Calculated properties

According to HSE06@PBE, a (11-20)-oriented h-magnesia surface (3.5 Å film) has an E_vac − E_VBM of 6.81 eV. Measurements on MgO (Fm-3m) find an ionisation energy of 6.7 eV (MIES).